DFT results

compound	symmetry	functional	result
BaCaTi2O6 (barium calcium titanium oxide)	Amm2	r2SCAN	electron mass in the lightest direction 0.57 mₑ; electron mass in the heaviest direction 31.41 mₑ; electrons' distance to the next band at their edge 1.32 eV; electrons' least distance to the next band, among the states near their edge 1.08 eV; distance from the electrons' edge to the other spin's 0.00 eV; hole mass in the lightest direction 0.97 mₑ
Mg2O8Te3	C2/c	r2SCAN	electron mass in the lightest direction 1.44 mₑ; electron mass in the heaviest direction 5.56 mₑ; electrons' distance to the next band at their edge 0.14 eV; electrons' least distance to the next band, among the states near their edge 0.00 eV; distance from the electrons' edge to the other spin's 0.00 eV; hole mass in the lightest direction 0.82 mₑ
chalcopyrite MgSnAs2	I-42d	r2SCAN	electron mass in the lightest direction 0.10 mₑ; electron mass in the heaviest direction 0.10 mₑ; electrons' distance to the next band at their edge 0.83 eV; electrons' least distance to the next band, among the states near their edge 0.76 eV; distance from the electrons' edge to the other spin's 0.00 eV; hole mass in the lightest direction 0.44 mₑ
CaMg2P2 (calcium magnesium phosphide)	P-3m1	r2SCAN+rVV10	electron mass in the lightest direction 0.30 mₑ; electron mass in the heaviest direction 2.27 mₑ; electrons' distance to the next band at their edge 2.25 eV; electrons' least distance to the next band, among the states near their edge 1.32 eV; distance from the electrons' edge to the other spin's 0.00 eV; hole mass in the lightest direction 0.24 mₑ
CaZn2P2 (calcium zinc phosphide)	P-3m1	r2SCAN+rVV10	electron mass in the lightest direction 0.25 mₑ; electron mass in the heaviest direction 1.45 mₑ; electrons' distance to the next band at their edge 2.17 eV; electrons' least distance to the next band, among the states near their edge 1.57 eV; distance from the electrons' edge to the other spin's 0.00 eV; hole mass in the lightest direction 0.32 mₑ
Ag2P2Si	I-42d	r2SCAN	electron mass in the lightest direction 0.15 mₑ; electron mass in the heaviest direction 0.64 mₑ; electrons' distance to the next band at their edge 1.30 eV; electrons' least distance to the next band, among the states near their edge 0.90 eV; distance from the electrons' edge to the other spin's 0.00 eV; hole mass in the lightest direction 0.18 mₑ
NaInS2 (sodium indium sulfide)	R-3m	r2SCAN+rVV10	electron mass in the lightest direction 0.38 mₑ; electron mass in the heaviest direction 0.60 mₑ; electrons' distance to the next band at their edge 2.57 eV; electrons' least distance to the next band, among the states near their edge 2.49 eV; distance from the electrons' edge to the other spin's 0.00 eV; hole mass in the lightest direction 0.68 mₑ
Ruddlesden-Popper Ba2O4Zr	-	r2SCAN	electron mass in the lightest direction 0.38 mₑ; electrons' distance to the next band at their edge 0.72 eV; electrons' least distance to the next band, among the states near their edge 0.25 eV; distance from the electrons' edge to the other spin's 0.00 eV; hole mass in the lightest direction 0.99 mₑ; hole mass in the heaviest direction 3.92 mₑ
GeIBr	P-3m1	a calculation of effective masses (r2SCAN on HSE06+D3's structure, without spin-orbit coupling)	electron mass in the lightest direction 0.27 mₑ; electron mass in the heaviest direction 2.03 mₑ; density-of-states mass of the electrons 0.47 mₑ; electrons' distance to the next band at their edge 0.26 eV; electrons' least distance to the next band, among the states near their edge 0.09 eV; distance from the electrons' edge to the other spin's 0.00 eV